Computed values

tetragonal CuRu2 (I4/mmm) | PET-OMat-S (machine-learned potential) | volume: 13.4 Å³ per atom